First-principles data

- tetragonal SrMoO4 (001) with a CsCl-type NdZn (110) overlayer: r2SCAN+rVV10 shortest distance across the interface 2.34 Å, interfacial dipole shift -0.0861 eV